Task: estimate the HSE06+D3(BJ) result for InSb3S2Te4 (P1) (remark: doubtful: it includes the strain energy of another functional's geometry).
Answer: E_f -0.16 eV atom⁻¹

Q: What does r²SCAN+rVV10 give for Si at the B position in RaB2PbO6 (R-3) (1 in every 8 substituted)?
A: The cell spin magnetic moment is 1 μB and the maximum local spin moment is 0.162 μB.

Q: What does PET-OMat-S (machine-learned potential) give for Cd4Mg3ZnS2Te6 (Cm)?
A: The bulk modulus is 38 GPa.

Q: What does PBEsol+DMFT give for a neutral Zr vacancy (11-fold site) in Zr6CoSe2 (P31m) (27-atom supercell)?
A: The largest paramagnetic-state d-shell local moment at long times is 0.155 μB and the largest instantaneous d-electron local moment is 1.476 μB.

Task: estimate the DFT (PBEsol) result for Zr2CoGe(0 1 0) (P21/m) (11.2 Å slab).
Answer: electron work function 3.84 eV

Q: What does optPBE-vdW give for a neutral O vacancy (next to 1 In, 1 Mo and 1 Sb) in MoIn2SbO8 (Cmmm) (24-atom cell) (remark: not the ground state; doubtful: the moment doesn't fit the electron count, so bands are partly filled on this k-mesh)?
A: The cell spin magnetic moment is 0.994 μB and the maximum local spin moment is 0.649 μB.

Q: What does rVV10 give for a sheet of In2Po5 (C2/m) (2 layers)?
A: The valence band maximum below the vacuum level is 4.77 eV.

Q: What does r²SCAN+rVV10 give for Ti2CoNiSi2 (Pmc21)?
A: The E_f is -0.83 eV atom⁻¹.